Simulation summary

At the r2SCAN+rVV10 level, CrCs2S4 (Pnma) shows a 5p-projected electron count per Cs site in the occupied bands of 6.0, an occupied Cs 5p band centre relative to the VBM of -7.33 eV, a 3d-projected electron count per Cr site in the occupied bands of 5.0, an occupied Cr 3d band centre relative to the VBM of -2.72 eV, a 3p-projected electron count per S site in the occupied bands of 4.6 and an occupied S 3p band centre relative to the VBM of -1.81 eV.

According to r2SCAN+U, Cu3GeO4 (I-42m) has a 3d-projected electron count per Cu site in the occupied bands of 9.6, an E_F-referenced center of mass of the occupied Cu 3d partial DOS of -2.14 eV, a 4s-projected electron count per Ge site in the occupied bands of 0.5, an E_F-referenced center of mass of the occupied Ge 4s partial DOS of -9.08 eV, a 4p-projected electron count per Ge site in the occupied bands of 1.0 and an E_F-referenced center of mass of the occupied Ge 4p partial DOS of -6.23 eV.

At the r2SCAN level, Al2Ca4Si2O11 (C2) shows a 3p-projected electron count per Al site in the occupied bands of 0.7, an occupied Al 3p band centre relative to the VBM of -4.51 eV, a 3p-projected electron count per Si site in the occupied bands of 0.9, an occupied Si 3p band centre relative to the VBM of -4.51 eV, a 2p-projected electron count per O site in the occupied bands of 5.3 and an occupied O 2p band centre relative to the VBM of -2.68 eV.

According to r2SCAN, IrZrAs (Imm2) has a 4d-projected electron count per Zr site in the occupied bands of 3.1, an E_F-referenced center of mass of the occupied Zr 4d partial DOS of -2.78 eV, a 5d-projected electron count per Ir site in the occupied bands of 7.9, an E_F-referenced center of mass of the occupied Ir 5d partial DOS of -3.36 eV, a 4s-projected electron count per As site in the occupied bands of 1.5 and an E_F-referenced center of mass of the occupied As 4s partial DOS of -12.51 eV.

At the r2SCAN level, Pd6Ca5P6 (Pmma) shows a 4d-projected electron count per Pd site in the occupied bands of 9.3, an E_F-referenced center of mass of the occupied Pd 4d partial DOS of -3.47 eV, a 3p-projected electron count per P site in the occupied bands of 4.1 and an E_F-referenced center of mass of the occupied P 3p partial DOS of -3.50 eV.

According to r2SCAN, Zn8Ag6Sc (R-3) has a 3d-projected electron count per Sc site in the occupied bands of 2.1, an E_F-referenced center of mass of the occupied Sc 3d partial DOS of -1.94 eV, a 4d-projected electron count per Ag site in the occupied bands of 9.8, an E_F-referenced center of mass of the occupied Ag 4d partial DOS of -5.25 eV, a 3d-projected electron count per Zn site in the occupied bands of 10 and an E_F-referenced center of mass of the occupied Zn 3d partial DOS of -7.76 eV.

According to r2SCAN+rVV10, AuK4OCl (Cmcm) has a 3p-projected electron count per Cl site in the occupied bands of 5.8 and an occupied Cl 3p band centre relative to the VBM of -4.07 eV.

According to r2SCAN, MgY3La4 (P4/mmm) has a 5d-projected electron count per La site in the occupied bands of 2.5, an E_F-referenced center of mass of the occupied La 5d partial DOS of -1.03 eV, a 4f-projected electron count per La site in the occupied bands of 0.1, an E_F-referenced center of mass of the occupied La 4f partial DOS of -0.63 eV, a 4d-projected electron count per Y site in the occupied bands of 1.8 and an E_F-referenced center of mass of the occupied Y 4d partial DOS of -0.87 eV.

At the r2SCAN+rVV10 level, Cs3Rb2NaBr6 (C2/m) shows a 5p-projected electron count per Cs site in the occupied bands of 6.0, an occupied Cs 5p band centre relative to the VBM of -6.43 eV, a 4p-projected electron count per Rb site in the occupied bands of 6.0, an occupied Rb 4p band centre relative to the VBM of -8.70 eV, a 4p-projected electron count per Br site in the occupied bands of 5.8 and an occupied Br 4p band centre relative to the VBM of -0.41 eV.

According to r2SCAN, ScZr2TiO (P4/mmm) has a 3d-projected electron count per Sc site in the occupied bands of 1.8, an E_F-referenced center of mass of the occupied Sc 3d partial DOS of -1.64 eV, a 4d-projected electron count per Zr site in the occupied bands of 3.1, an E_F-referenced center of mass of the occupied Zr 4d partial DOS of -1.49 eV, a 3d-projected electron count per Ti site in the occupied bands of 2.7 and an E_F-referenced center of mass of the occupied Ti 3d partial DOS of -0.93 eV.

At the r2SCAN level, GaAg2Sr2 (C2/m) shows a 4d-projected electron count per Ag site in the occupied bands of 9.9, an E_F-referenced center of mass of the occupied Ag 4d partial DOS of -5.05 eV, a 4s-projected electron count per Ga site in the occupied bands of 1.6, an E_F-referenced center of mass of the occupied Ga 4s partial DOS of -6.04 eV, a 4p-projected electron count per Ga site in the occupied bands of 2.9 and an E_F-referenced center of mass of the occupied Ga 4p partial DOS of -1.88 eV.

At the r2SCAN level, Zn8Cu4La (I4/mmm) shows a 5d-projected electron count per La site in the occupied bands of 3.3, an E_F-referenced center of mass of the occupied La 5d partial DOS of -2.12 eV, a 4f-projected electron count per La site in the occupied bands of 0.2, an E_F-referenced center of mass of the occupied La 4f partial DOS of -2.08 eV, a 3d-projected electron count per Cu site in the occupied bands of 9.8 and an E_F-referenced center of mass of the occupied Cu 3d partial DOS of -3.23 eV.

According to r2SCAN+U+rVV10, VMnRbCl6 (C2) has a 3p-projected electron count per Cl site in the occupied bands of 5.6 and an occupied Cl 3p band centre relative to the VBM of -2.50 eV.

According to r2SCAN, AmAlRa2O5 (P21) has a 2p-projected electron count per O site in the occupied bands of 5.1 and an occupied O 2p band centre relative to the VBM of -3.96 eV.

According to r2SCAN, Fe4ThP2 (Pnnm) has a 6d-projected electron count per Th site in the occupied bands of 3.1, an E_F-referenced center of mass of the occupied Th 6d partial DOS of -3.39 eV, a 5f-projected electron count per Th site in the occupied bands of 0.7, an E_F-referenced center of mass of the occupied Th 5f partial DOS of -2.06 eV, a 3d-projected electron count per Fe site in the occupied bands of 6.8 and an E_F-referenced center of mass of the occupied Fe 3d partial DOS of -2.61 eV.

At the r2SCAN level, Al4RuCa (Pmma) shows a 4d-projected electron count per Ru site in the occupied bands of 7.8, an E_F-referenced center of mass of the occupied Ru 4d partial DOS of -2.44 eV, a 3p-projected electron count per Al site in the occupied bands of 2.2 and an E_F-referenced center of mass of the occupied Al 3p partial DOS of -3.01 eV.

At the r2SCAN level, Al2Au2Mg2Ca (R-3m) shows a 5d-projected electron count per Au site in the occupied bands of 9.7, an E_F-referenced center of mass of the occupied Au 5d partial DOS of -5.45 eV, a 3p-projected electron count per Al site in the occupied bands of 3.0 and an E_F-referenced center of mass of the occupied Al 3p partial DOS of -2.59 eV.

According to r2SCAN+U, Np4KO12 (C2/m) has a 3p-projected electron count per K site in the occupied bands of 6.0, an occupied K 3p band centre relative to the VBM of -11.90 eV, a 6d-projected electron count per Np site in the occupied bands of 1.5, an occupied Np 6d band centre relative to the VBM of -3.61 eV, a 5f-projected electron count per Np site in the occupied bands of 3.6 and an occupied Np 5f band centre relative to the VBM of -1.76 eV.

At the r2SCAN level, Al3Ru2NiZr2Hf (Amm2) shows a 5d-projected electron count per Hf site in the occupied bands of 3.0, an E_F-referenced center of mass of the occupied Hf 5d partial DOS of -2.50 eV, a 4d-projected electron count per Zr site in the occupied bands of 3.0, an E_F-referenced center of mass of the occupied Zr 4d partial DOS of -2.36 eV, a 3d-projected electron count per Ni site in the occupied bands of 8.9 and an E_F-referenced center of mass of the occupied Ni 3d partial DOS of -2.26 eV.

At the r2SCAN+rVV10 level, MgYbRb2Sb2 (P-4m2) shows a 4p-projected electron count per Rb site in the occupied bands of 6.0, an occupied Rb 4p band centre relative to the VBM of -13.16 eV, a 5d-projected electron count per Yb site in the occupied bands of 1.9, a 4f-projected electron count per Yb site in the occupied bands of 13.9, an occupied Yb 4f band centre relative to the VBM of -0.06 eV and a 5s-projected electron count per Sb site in the occupied bands of 1.6.

At the r2SCAN level, Ca2CoGe2 (C2/m) shows a 3d-projected electron count per Co site in the occupied bands of 7.9, an E_F-referenced center of mass of the occupied Co 3d partial DOS of -2.12 eV, a 4s-projected electron count per Ge site in the occupied bands of 1.6, an E_F-referenced center of mass of the occupied Ge 4s partial DOS of -8.43 eV, a 4p-projected electron count per Ge site in the occupied bands of 3.6 and an E_F-referenced center of mass of the occupied Ge 4p partial DOS of -2.28 eV.

At the r2SCAN level, FrYC2O6 (C2/c) shows a 4d-projected electron count per Y site in the occupied bands of 1.1, an occupied Y 4d band centre relative to the VBM of -3.94 eV, a 2p-projected electron count per C site in the occupied bands of 1.4, an occupied C 2p band centre relative to the VBM of -6.05 eV, a 2p-projected electron count per O site in the occupied bands of 4.8 and an occupied O 2p band centre relative to the VBM of -3.04 eV.

At the r2SCAN level, Al3ZnAg4 (I4/mmm) shows a 4d-projected electron count per Ag site in the occupied bands of 9.8, an E_F-referenced center of mass of the occupied Ag 4d partial DOS of -5.91 eV, a 3d-projected electron count per Zn site in the occupied bands of 10, an E_F-referenced center of mass of the occupied Zn 3d partial DOS of -8.08 eV, a 3p-projected electron count per Al site in the occupied bands of 2.7 and an E_F-referenced center of mass of the occupied Al 3p partial DOS of -4.00 eV.

At the r2SCAN+rVV10 level, La3SiN (Pnma) shows a 5d-projected electron count per La site in the occupied bands of 1.9, an E_F-referenced center of mass of the occupied La 5d partial DOS of -1.99 eV, a 4f-projected electron count per La site in the occupied bands of 0.2, an E_F-referenced center of mass of the occupied La 4f partial DOS of -2.08 eV, a 3p-projected electron count per Si site in the occupied bands of 2.9 and an E_F-referenced center of mass of the occupied Si 3p partial DOS of -1.89 eV.

According to r2SCAN, AlY5Si5 (Cmcm) has a 4d-projected electron count per Y site in the occupied bands of 2.2, an E_F-referenced center of mass of the occupied Y 4d partial DOS of -2.10 eV, a 3p-projected electron count per Al site in the occupied bands of 2.2, an E_F-referenced center of mass of the occupied Al 3p partial DOS of -3.39 eV, a 3p-projected electron count per Si site in the occupied bands of 3.0 and an E_F-referenced center of mass of the occupied Si 3p partial DOS of -3.02 eV.

According to r2SCAN+rVV10, UPb2K2S6 (C2/m) has a 5f-projected electron count per U site in the occupied bands of 2.7, an occupied U 5f band centre relative to the VBM of -1.14 eV, a 3p-projected electron count per S site in the occupied bands of 4.6 and an occupied S 3p band centre relative to the VBM of -1.73 eV.

At the r2SCAN level, Ba2Ga2SiO7 (P21) shows a 3p-projected electron count per Si site in the occupied bands of 0.9, an occupied Si 3p band centre relative to the VBM of -3.99 eV, a 2p-projected electron count per O site in the occupied bands of 5.1 and an occupied O 2p band centre relative to the VBM of -2.12 eV.

According to r2SCAN, CaMg8Al4 (I4/mmm) has a 3p-projected electron count per Al site in the occupied bands of 3.3 and an E_F-referenced center of mass of the occupied Al 3p partial DOS of -2.92 eV.

According to r2SCAN, InZr5 (P-62m) has a 4d-projected electron count per Zr site in the occupied bands of 3.1, an E_F-referenced center of mass of the occupied Zr 4d partial DOS of -1.42 eV, a 5s-projected electron count per In site in the occupied bands of 1.1, an E_F-referenced center of mass of the occupied In 5s partial DOS of -6.20 eV, a 5p-projected electron count per In site in the occupied bands of 2.4 and an E_F-referenced center of mass of the occupied In 5p partial DOS of -2.39 eV.

According to r2SCAN+U, WNiPb2O6 (Fm-3m) has a 6s-projected electron count per Pb site in the occupied bands of 1.9, an occupied Pb 6s band centre relative to the VBM of -5.66 eV, a 6p-projected electron count per Pb site in the occupied bands of 0.8, an occupied Pb 6p band centre relative to the VBM of -3.35 eV, a 3d-projected electron count per Ni site in the occupied bands of 8.2 and an occupied Ni 3d band centre relative to the VBM of -2.33 eV.

At the r2SCAN level, K2Hg3V2O10H2 (C2/m) shows a 2p-projected electron count per O site in the occupied bands of 5.0, an occupied O 2p band centre relative to the VBM of -2.34 eV, a 1s-projected electron count per H site in the occupied bands of 0.3 and an occupied H 1s band centre relative to the VBM of -6.38 eV.

At the r2SCAN+rVV10 level, C12H11BrO2 (P21) shows a 2p-projected electron count per C site in the occupied bands of 2.8, an occupied C 2p band centre relative to the VBM of -4.85 eV, a 1s-projected electron count per H site in the occupied bands of 0.7, an occupied H 1s band centre relative to the VBM of -5.35 eV, a 2p-projected electron count per O site in the occupied bands of 4.5 and an occupied O 2p band centre relative to the VBM of -3.79 eV.